First-principles data

We ran r²SCAN on IrLa3Ge2 in Pnma, #62 and found that its volume per atom is 27 Å³/atom. When La10MgTi7O30 in P3 is calculated with r²SCAN+rVV10, the mass per unit volume is 6.30 g/cm^3, the E_hull (compound itself excluded from the hull) is 9 meV atom⁻¹ and the cohesive energy is 7.11 eV/atom.